DFT results

ordered Mg<sub>0.5</sub>Hg<sub>0.5</sub>O (space group P6<sub>3</sub>/mmc) / DFT-HSE06 / theoretical electronic band gap 3.20 eV
Fr<sub>2</sub>GeCl<sub>4</sub> (space group I4/mmm) / DFT-HSE06 / theoretical electronic band gap 2.28 eV
Ca<sub>10</sub>CuAg (space group I4/mmm) / BLYP / theoretical electronic band gap 0.00 eV
calcium iodide (space group P-62m) / DFT-HSE06 / theoretical electronic band gap 3.85 eV [measured: CaI2 (P-3m1): band gap = 6.0 eV]
TiW<sub>5</sub> (space group P-3m1) / DFT-HSE06 / theoretical electronic band gap 0.00 eV
ZrCuIn (space group F-43m), with the lattice vectors of ZrAuIn / DFT (LDA) / theoretical electronic band gap 0.00 eV
zinc blende nickel mononitride, with the lattice vectors of MnN / DFT-HSE06 / theoretical electronic band gap 0.00 eV
ordered Si<sub>0.5</sub>Sn<sub>0.375</sub>Ge<sub>0.125</sub> (space group P1) / HSEsol / theoretical electronic band gap 0.73 eV